Computed values

When a Si dangling bond with three C neighbors and an added F atom near the polar 4H-SiC/SiO₂ interface in model 3 (depth 0.7 Å in the 4H-SiC, SiO₂ on Si-face (0001), interface 1) is calculated with HSE06 hybrid DFT (remark: one site in one model; shallow levels aren't counted; a lower structure may be missing), the q (stable for all E_F in the 4H-SiC gap) is 0.00 e.